First-principles data

Calculations on the gas-phase electron-impact dissociative ionization LaOF + e⁻ → F⁺ + LaO + 2e⁻ with B2GP-PLYP-D3(BJ)//ωB97X-D3(BJ) (remark: not checked against measurements) yield an Eth (thermochemical, 0 K) of 23.40 eV.

Calculations on the gas-phase dissociative ionization e⁻ + GeH2(thf) → GeH2⁺ (as loosely held pieces) + THF + 2 e⁻ (thf: tetrahydrofuran) with B2GP-PLYP-D3(BJ)//ωB97X-D3(BJ) (remark: not checked against measurements) yield an Eth (thermochemical, 0 K) of 9.56 eV.

Calculations on the gas-phase electron-impact dissociative ionization C2H5F + e⁻ → H⁺ + CH3CHF + 2e⁻ (parent molecule: fluoroethane) with r2SCAN-D4//ωB97X-D3(BJ) yield an Eth (thermochemical, 0 K) of 17.55 eV.

Calculations on the gas-phase ion-pair formation e⁻ + ZrCl(NMe2) → ZrCl⁺ + NMe2⁻ + e⁻ with r2SCAN-D4//ωB97X-D3(BJ) (remark: not checked against measurements; a ground state's spin is unsure) yield an Eth (thermochemical, 0 K) of 10.10 eV.

Calculations on the gas-phase DI channel e⁻ + C2H5Br → 2e⁻ + CH3CHBr⁺ + H (parent molecule: bromoethane) with B2GP-PLYP-D3(BJ)//ωB97X-D3(BJ) (remark: this method's mean absolute error is over its lab check's limit) yield an Eth (thermochemical, 0 K) of 11.83 eV.

Calculations on the gas-phase dissociative electron attachment e⁻ + ZnMe(hmds) → ZnMe + hmds⁻ (hmds: bis(trimethylsilyl)amido) with r2SCAN-D4//ωB97X-D3(BJ) (remark: not checked against measurements) yield an Eth (thermochemical, 0 K) of 1.42 eV.

Calculations on the gas-phase dissociative electron attachment e⁻ + ReOCl3 → ReOCl2⁻ + Cl with PBE0-D3(BJ)//ωB97X-D3(BJ) (remark: not checked against measurements) yield an Eth (thermochemical, 0 K) of 1.37 eV.

With r2SCAN-D4//ωB97X-D3(BJ), we obtain for the gas-phase dissociative ionization e⁻ + 1,3-C4F6 → CF2CFCFCF + F⁺ + 2 e⁻ (parent molecule: hexafluoro-1,3-butadiene) an Eth (thermochemical, 0 K) of 22.89 eV.

With B2GP-PLYP-D3(BJ)//ωB97X-D3(BJ), we obtain for the gas-phase DI channel e⁻ + TaH2Cl3 → 2e⁻ + TaHCl3⁺ + H (remark: not checked against measurements) an Eth (thermochemical, 0 K) of 9.79 eV.

With B2GP-PLYP-D3(BJ)//ωB97X-D3(BJ), we obtain for the gas-phase dissociative ionization e⁻ + GeMeF2 → GeF2 + CH3⁺ + 2 e⁻ (remark: not checked against measurements) an Eth (thermochemical, 0 K) of 10.76 eV.

Calculations on the gas-phase dissociative electron attachment e⁻ + PHMe2 → PMe2 + H⁻ with ωB97M-V//ωB97X-D3(BJ) (remark: not checked against measurements) yield an Eth (thermochemical, 0 K) of 2.63 eV.

Calculations on the gas-phase ion-pair formation e⁻ + n-C3F7OCH3 → CH3OCFCF2CF3⁺ + F⁻ + e⁻ (parent molecule: heptafluoropropyl methyl ether) with r2SCAN-D4//ωB97X-D3(BJ) (remark: not checked against measurements) yield an Eth (thermochemical, 0 K) of 9.22 eV.

Calculations on the gas-phase dissociative ionization e⁻ + NHMe → CH2=NH + H⁺ + 2 e⁻ (parent molecule: methylaminyl radical) with r2SCAN-D4//ωB97X-D3(BJ) (remark: not checked against measurements) yield an Eth (thermochemical, 0 K) of 15.14 eV.

With CCSD(T)//ωB97X-D3(BJ), we obtain for the gas-phase ion-pair formation e⁻ + 4-FC6H4NH2 → C6H5FN⁺ (SMILES [NH]c1ccc(F)cc1) + H⁻ + e⁻ (parent molecule: 4-fluoroaniline) (remark: not checked against measurements) an Eth (thermochemical, 0 K) of 10.97 eV.

With r2SCAN-D4//ωB97X-D3(BJ), we obtain for the polar dissociation of an isolated FeOBr molecule to FeBr⁺ and O⁻ by electron impact (remark: not checked against measurements) an Eth (thermochemical, 0 K) of 11.45 eV.

With ωB97M-V//ωB97X-D3(BJ), we obtain for the polar dissociation of an isolated SiFI molecule to SiF⁺ and I⁻ by electron impact (remark: not checked against measurements) an Eth (thermochemical, 0 K) of 7.31 eV.

Calculations on InH2⁻ formation from gaseous InH2(PH3) by electron-induced dipolar dissociation with loss of PH3⁺ with r2SCAN-D4//ωB97X-D3(BJ) (remark: not checked against measurements) yield an Eth (thermochemical, 0 K) of 8.76 eV.

With B2GP-PLYP-D3(BJ)//ωB97X-D3(BJ), we obtain for the polar dissociation of an isolated RuOF2 molecule to RuOF⁺ and F⁻ by electron impact (remark: not checked against measurements) an Eth (thermochemical, 0 K) of 9.86 eV.

Calculations on the gas-phase dissociative electron attachment e⁻ + C3H6 → C2H3⁻ + CH3 (parent molecule: propene) with PBE0-D3(BJ)//ωB97X-D3(BJ) (remark: not checked against measurements) yield an Eth (thermochemical, 0 K) of 3.72 eV.

With PBE0-D3(BJ)//ωB97X-D3(BJ), we obtain for the gas-phase dissociative electron attachment e⁻ + NbF5(PH3) → NbF5⁻ + PH3 (remark: not checked against measurements) an Eth (thermochemical, 0 K) of -1.31 eV.

With B2GP-PLYP-D3(BJ)//ωB97X-D3(BJ), we obtain for the gas-phase ion-pair formation e⁻ + IrBr(CO)3 → Ir(CO)3⁺ + Br⁻ + e⁻ (remark: not checked against measurements) an Eth (thermochemical, 0 K) of 8.06 eV.

Calculations on the gas-phase DI channel e⁻ + GaI2 → 2e⁻ + GaI⁺ + I with B2GP-PLYP-D3(BJ)//ωB97X-D3(BJ) (remark: not checked against measurements) yield an Eth (thermochemical, 0 K) of 10.12 eV.

Calculations on the gas-phase DI channel e⁻ + CrOCl2 → 2e⁻ + CrOCl⁺ + Cl with ωB97M-V//ωB97X-D3(BJ) (remark: not checked against measurements; a ground state's spin is unsure) yield an Eth (thermochemical, 0 K) of 12.83 eV.

Calculations on dissociative electron attachment to gas-phase Rh(O)H2 yielding Rh(O)H⁻ + H with ωB97M-V//ωB97X-D3(BJ) (remark: not checked against measurements; a ground state's spin is unsure) yield an Eth (thermochemical, 0 K) of 0.70 eV.